First-principles data

TlIn3Br4 [Pmm2] by r2SCAN -> electron DOS mass 0.43 m0, lightest principal electron mass 0.18 m0, maximum directional electron effective mass 0.38 m0, energy separation to the next conduction band at the CBM 0.99 eV, hole density-of-states effective mass 0.51 m0, smallest principal effective mass of holes 0.18 m0
Zn4P2Se [P42/nmc, no. 137] by r2SCAN -> electron DOS mass 0.70 m0, lightest principal electron mass 0.20 m0, maximum directional electron effective mass 23.55 m0, energy separation to the next conduction band at the CBM 0.04 eV, hole density-of-states effective mass 1.40 m0, smallest principal effective mass of holes 0.53 m0
Ca2SnO4 (calcium tin oxide) [Pbam, no. 55] by r2SCAN -> electron DOS mass 0.39 m0, lightest principal electron mass 0.33 m0, maximum directional electron effective mass 0.46 m0, energy separation to the next conduction band at the CBM 1.55 eV, hole density-of-states effective mass 7.21 m0, smallest principal effective mass of holes 2.16 m0
CsKO [C2/m] by r2SCAN -> electron DOS mass 0.42 m0, lightest principal electron mass 0.38 m0, maximum directional electron effective mass 0.47 m0, energy separation to the next conduction band at the CBM 2.02 eV, hole density-of-states effective mass 14.58 m0, smallest principal effective mass of holes 3.97 m0
Ge3Te2I2 [R-3m] by r2SCAN+rVV10 -> electron DOS mass 1.39 m0, lightest principal electron mass 0.40 m0, maximum directional electron effective mass 6.85 m0, energy separation to the next conduction band at the CBM 0.00 eV, hole density-of-states effective mass 0.23 m0, smallest principal effective mass of holes 0.11 m0
CaZn2AsP [P3m1, no. 156] by r2SCAN -> electron DOS mass 1.18 m0, lightest principal electron mass 0.24 m0, maximum directional electron effective mass 1.31 m0, energy separation to the next conduction band at the CBM 2.09 eV, hole density-of-states effective mass 0.65 m0, smallest principal effective mass of holes 0.27 m0
AgInTeS [I212121, no. 24] by r2SCAN+rVV10 -> electron DOS mass 0.10 m0, lightest principal electron mass 0.10 m0, maximum directional electron effective mass 0.13 m0, energy separation to the next conduction band at the CBM 1.98 eV, hole density-of-states effective mass 1.69 m0, smallest principal effective mass of holes 0.90 m0
orthorhombic CsSnBr3 by r2SCAN+rVV10 -> electron DOS mass 0.64 m0, lightest principal electron mass 0.16 m0, maximum directional electron effective mass 0.53 m0, energy separation to the next conduction band at the CBM 0.01 eV, hole density-of-states effective mass 0.10 m0, smallest principal effective mass of holes 0.10 m0
Cd4P2Se [P42/nmc, no. 137] by r2SCAN -> electron DOS mass 0.05 m0, lightest principal electron mass 0.05 m0, maximum directional electron effective mass 0.06 m0, energy separation to the next conduction band at the CBM 1.18 eV, hole density-of-states effective mass 0.64 m0, smallest principal effective mass of holes 0.46 m0
In3AsSe3 [Cmc21, no. 36] by r2SCAN+rVV10 -> electron DOS mass 0.13 m0, lightest principal electron mass 0.12 m0, maximum directional electron effective mass 0.17 m0, energy separation to the next conduction band at the CBM 1.07 eV, hole density-of-states effective mass 0.85 m0, smallest principal effective mass of holes 0.22 m0
SnI2 [Pmmn] by r2SCAN -> electron DOS mass 1.55 m0, lightest principal electron mass 0.08 m0, maximum directional electron effective mass 6.07 m0, energy separation to the next conduction band at the CBM 0.00 eV, hole density-of-states effective mass 1.39 m0, smallest principal effective mass of holes 0.23 m0
In3ICl2 [Cmcm, no. 63] by r2SCAN+rVV10 -> electron DOS mass 1.32 m0, lightest principal electron mass 0.39 m0, maximum directional electron effective mass 0.62 m0, energy separation to the next conduction band at the CBM 0.74 eV, hole density-of-states effective mass 0.81 m0, smallest principal effective mass of holes 0.25 m0
TlFeSe2 [C2/m] by r2SCAN+rVV10 -> electron DOS mass 4.12 m0, lightest principal electron mass 1.99 m0, maximum directional electron effective mass 5.57 m0, energy separation to the next conduction band at the CBM 0.09 eV, hole density-of-states effective mass 2.18 m0, smallest principal effective mass of holes 0.86 m0
Cs2HfI6 (cesium hafnium iodide) [P-3m1, no. 164] by r2SCAN+rVV10 -> electron DOS mass 4.18 m0, lightest principal electron mass 1.63 m0, maximum directional electron effective mass 2.93 m0, energy separation to the next conduction band at the CBM 0.16 eV, hole density-of-states effective mass 2.36 m0, smallest principal effective mass of holes 1.21 m0
WO3 (tungsten oxide) [P4/nmm, no. 129] by r2SCAN+D4 -> electron DOS mass 1.45 m0, minimum energy separation to the next conduction band for states near the CBM 0.95 eV, lightest principal electron mass 0.19 m0, energy separation to the next conduction band at the CBM 1.02 eV, hole density-of-states effective mass 4.66 m0, smallest energy separation to the next band among states near the valence band maximum 0.29 eV; vs experimental value: WO3 (P21/c): electron mass = 0.9 m_e (298 K, approximate value)
SrPdCl6 (strontium palladium chloride) [F-43m, no. 216] by r2SCAN+rVV10 -> electron DOS mass 1.07 m0, lightest principal electron mass 0.54 m0, maximum directional electron effective mass 0.54 m0, energy separation to the next conduction band at the CBM 1.29 eV, hole density-of-states effective mass 6.56 m0, smallest principal effective mass of holes 1.74 m0
HfGeO4 [I41/a] by r2SCAN -> electron DOS mass 2.55 m0, lightest principal electron mass 0.68 m0, maximum directional electron effective mass 2.21 m0, energy separation to the next conduction band at the CBM 0.80 eV, hole density-of-states effective mass 9.82 m0, smallest principal effective mass of holes 2.29 m0
thortveitite-type Cd2As2O7 by r2SCAN -> electron DOS mass 0.31 m0, lightest principal electron mass 0.30 m0, maximum directional electron effective mass 0.32 m0, energy separation to the next conduction band at the CBM 4.50 eV, hole density-of-states effective mass 2.78 m0, smallest principal effective mass of holes 1.05 m0
alpha-LiMgN [F-43m, no. 216] by r2SCAN -> electron DOS mass 0.83 m0, lightest principal electron mass 0.39 m0, maximum directional electron effective mass 0.39 m0, energy separation to the next conduction band at the CBM 5.00 eV, hole density-of-states effective mass 6.98 m0, smallest principal effective mass of holes 1.50 m0
cubic SrTiO3 [Pm-3m, no. 221] by r2SCAN -> electron DOS mass 2.33 m0, lightest principal electron mass 0.69 m0, maximum directional electron effective mass 0.69 m0, energy separation to the next conduction band at the CBM 0.00 eV, hole density-of-states effective mass 5.22 m0, smallest principal effective mass of holes 1.84 m0; vs experimental value: electron mass = 1.3 m_e (density-of-states, degenerate n-type, Schottky barrier tunnelling)
BaAu2GeSe4 [I222, no. 23] by r2SCAN+rVV10 -> electron DOS mass 0.46 m0, lightest principal electron mass 0.39 m0, maximum directional electron effective mass 0.57 m0, energy separation to the next conduction band at the CBM 1.67 eV, hole density-of-states effective mass 0.59 m0, smallest principal effective mass of holes 0.26 m0
MnPtO3 (manganese platinum oxide) [R3c, no. 161] by r2SCAN+rVV10 -> electron DOS mass 3.34 m0, lightest principal electron mass 1.01 m0, maximum directional electron effective mass 2.86 m0, energy separation to the next conduction band at the CBM 0.67 eV, hole density-of-states effective mass 15.81 m0, smallest principal effective mass of holes 5.27 m0
Li2HfI6 (lithium hafnium iodide) [R-3, no. 148] by r2SCAN+rVV10 -> electron DOS mass 4.98 m0, lightest principal electron mass 1.55 m0, maximum directional electron effective mass 8.40 m0, energy separation to the next conduction band at the CBM 0.19 eV, hole density-of-states effective mass 1.76 m0, smallest principal effective mass of holes 0.57 m0
BaMg2N2 [P-3m1] by r2SCAN -> electron DOS mass 1.42 m0, lightest principal electron mass 0.42 m0, maximum directional electron effective mass 1.59 m0, energy separation to the next conduction band at the CBM 3.82 eV, hole density-of-states effective mass 1.53 m0, smallest principal effective mass of holes 0.62 m0